Calculated properties

Formula & System & Functional & Remark & Relaxation volume (charge -2, Fermi level at the valence band top) [Å³] & Relaxation volume (charge -2, Fermi level at the conduction band bottom) [Å³] & Slope of the formation energy with tensile biaxial strain in the (001) plane (charge -2, Fermi level at the valence band top) [meV/%] & Slope of the formation energy with tensile strain under uniaxial stress along [100] (charge -2, Fermi level at the valence band top, minimum over orientations) [meV/%] & Slope of the formation energy with tensile strain under uniaxial stress along [100] (charge -2, Fermi level at the valence band top, maximum over orientations) [meV/%] \\
\hline
α-quartz silica & C-on-O substitution, ground-state configuration in each charge state & DD-r²SCAN & not checked against measurements & 4.3 & -37.1 & -19 & -38 & 23 \\